Simulation summary

Crystal	Symmetry	Theory	Result
KAuHfTe3	Cmcm	r²SCAN	volume per atom 30.4 Å³/atom
ScTlF4	#63	r2SCAN0	ΔE_f -3.61 eV atom⁻¹
Ti2Sb	#139	r²SCAN	largest local moment 0.58 Bohr magnetons; magnetization 0.00 T; magnitude of the spin polarisation P at the Fermi energy 0.0 %; FM stabilisation energy against the most favourable competing order -14 meV per magnetic atom
LaScSi	I4/mmm	r²SCAN	largest local moment 0.25 Bohr magnetons; magnitude of the spin polarisation P at the Fermi energy 60 %